DFT results

Within HSE06 ΔSCF on r2SCAN geometries, a Zn atom (neighbours O at 1.89, 2.01, 2.01 and 2.14 Å; nearest metal Zn at 2.72 Å; 2.88 Å from the defect) at interstitial H (charge +1; as a hydroxyl; nearest metals In at 2.6 Å, In at 2.7 Å, In at 2.8 Å, Ga at 2.8 Å and Zn at 2.9 Å) in a-InGaZnO4 cooled at a rate of 270 × 10¹² K/s (remark: not checked against measurements; a learned potential made the glass; includes a lasting rearrangement of the glass; without the cell's charged background, about 0.2 eV higher per unit of positive charge) is found to have a Zn 2p XPS binding energy shift vs. the mean over Zn atoms in the defect-free film of 0.34 eV.